Calculated properties

LiSmS2 [R-3m], +1.12% shear strain between [0001] and [11-20]; HISS; magnetic moment: 1.25 μB/atom
antiperovskite Co₄N, +1.5% biaxial strain in the (111) plane; r2SCAN; magnetic moment: 1.35 μB/atom
Mn₂SiSe₄ [Cmmm]; r2SCAN; magnetic moment: 0.00 μB/atom
MnSc₂S₂Se₂ [P1]; TASK; magnetic moment: 0.71 μB/atom
CoPt [Pmma]; TM (remark: not the ground state); magnetic moment: 0.00 μB/atom [expt.: CoPt (tetragonal, P4/mmm): saturation moment per atom 1.18 μB (low temperature)]
Fe₂CoIr₆ [P-31m], +3% biaxial strain in the (0001) plane; r2SCAN; magnetic moment: 0.91 μB/atom
NaMnCl₃ [R-3], +3% biaxial strain in the (11-20) plane; HSE06; magnetic moment: 1.00 μB/atom
Heusler MnPd₂Sn; r2SCAN+SOC; magnetic moment: 1.09 μB/atom [expt.: saturation moment per atom 1.05 μB (ground state)]
AgMn2TlTe4 [I-42m]; r2SCAN; magnetic moment: 0.00 μB/atom
Pt8NiAg [P2/m]; optPBE-vdW; magnetic moment: 0.15 μB/atom
L12 MnNi₃ [Pm-3m], +1% uniaxial strain along [001]; LDA; magnetic moment: 1.07 μB/atom [expt.: unstrained Ni0.75Mn0.25 (Pm-3m): saturation moment per atom 1.02 μB (atomically ordered)]
CrNb2CN2 [Immm], +3% biaxial strain in the (010) plane, other dimensions held; PBEsol; magnetic moment: 0.00 μB/atom
AgCr₂BiBr₈ [I422]; HSE06 (remark: not the ground state); magnetic moment: 0.67 μB/atom
Mg₄Mn₄Si₃Ge [I4mm], +0.5% uniaxial strain along [110]; PBEsol (remark: not the ground state); magnetic moment: 0.56 μB/atom
Cu₂MoBr₆ [R-3], +1.2% biaxial strain in the (0001) plane; HSEsol; magnetic moment: 0.22 μB/atom
Ca4MnFeN4 [Cm]; AM05 (remark: not the ground state); magnetic moment: 0.28 μB/atom